the reaction Si3H8* → SiH3SiH2* + SiH3* on Si-terminated Mo3Si(110) precovered with 3.0 CO per nm², 1.35 nm² cell; rev-vdW-DF2 (remark: this method missed its lab check on clean surfaces' barriers; an adsorbate has partly split); reverse activation barrier from the separately adsorbed products: 1.52 eV
clean Cu₂O(111), C atom (in C4H10AlO; bonded to 3 H and C) of reacted AlMe2(OiPr) (split into C4H10AlO (on Cu and O) and CH3 (on O)), surface concentration Γ = 0.81 nm⁻²; r2SCAN ΔSCF on r2SCAN+rVV10 geometries (remark: not checked against measurements; another termination may be more stable; the surface is metastable, as it has a lower form; includes a rearrangement of the slab; other products may be lower); core-level C 1s binding-energy shift (relative to C bonded to 3 H and C in gaseous AlMe2(OiPr)): -0.17 eV; initial-state part of the C 1s shift (relative to C bonded to 3 H and C in gaseous AlMe2(OiPr)): 1.12 eV; final-state (screening) part of the C 1s shift (relative to C bonded to 3 H and C in gaseous AlMe2(OiPr)): -1.29 eV
clean (111) surface of aluminum, band of the symmetric N-C stretch of CH3 bonded to N (mixed with the rock of CH3 bonded to N; one mode per cell) at the reacting site after the step SiMe3(NMe2) → SiMe3* + NMe2*, in-plane cell area of 1.1 nm²; PBEsol (remark: such values missed their lab check in r2SCAN+rVV10; the product may have lower forms); harmonic wavenumber: 963 cm-1
zinc-blende GaAs (F4̄3m), Zn–vacancy complex (Zn_Ga–V_As), total magnetic moment 1 μB for q = -1 and 0 μB for q = -2; HSE06 (remark: one charge is never the lowest (negative U); the carrier moves to other atoms on the way, and a lower barrier may exist; one vibration describes it poorly; from an extrapolated curve; such barriers missed their lab check, and real ones can be far lower); classical capture barrier from the configuration-coordinate curves (hole capture at charge -2): 2.27 eV